| Formula | Symmetry | Case | Functional | Remark | Result |
|---|---|---|---|---|---|
| tungsten carbide | P-6m2 | gallium diffusion by exchange with a vacancy, substituting for C, as a complex with a vacant C site | DFT-r2SCAN | - | q_Bader(Ga) at the transition state -0.37 e; μ(Ga) at the transition state 0 μB; relaxation volume ΔV_rel at the transition state 12.1 Å^3; minimum Ga-W distance at the transition state 2.32 angstrom; minimum Ga-C distance at the transition state 2.86 angstrom |
| α-cristobalite SiO2(101) with 4.9 single silanols per nm² | - | Ga atom (in C4H10GaO3; bonded to 2 C, and to O of the surface) of the adsorbed product of the step O-GaEt2* + O3 → O-GaEt(CH2CH2-OOOH)* (earlier: GaEt3 binds at O-H and loses Et as C2H6), coverage 0.61 per nm² | r2SCAN on r2SCAN+rVV10 geometries | the product may have lower forms | Bader charge on Ga in the ground state 1.47 e; q_Bader(Ga) with the core hole (hole charge included) 1.76 e; extra electrons in the adsorbate's Bader volumes with the core hole relative to the ground state (overestimate of charge transfer) 0.17 |
| β-gallium oxide | - | sulfur-zinc pair (S_{O}–Zn_{Ga}), charge +3, Ga position with CN 6 and d(Ga–O) = 1.94–2.08 Å, plus O position with CN 4 and d(O–Ga) = 1.87–2.07 Å | DFT-r2SCAN | - | Ga Bader charge (one atom, 3.2 Å from the defect center) 1.79 e; O Bader charge (one atom, 3.6 Å from the defect center) -1.30 e; O Bader charge (one atom, 3.7 Å from the defect center) -1.27 e; average partial charge from Bader analysis of 2 gallium atoms 3.8 Å away from the defect center 1.90 e; O Bader charge (one atom, 4.0 Å from the defect center) -1.29 e |
| gallium interstitial in amorphous W64B20N16 | - | relaxed from the largest voids, site-averaged | DFT-r2SCAN | a learned potential made the glass | Bader charge of Ga at the transition state of the easiest hop 0.22 e; atoms-in-molecules (AIM) volume of Ga at the saddle of the easiest diffusion jump 13.2 Å^3; m_Ga at the transition state (TS) of the lowest-barrier hop 0 μB; dNN(Ga) at the saddle point of the lowest-barrier hop 2.15 angstrom |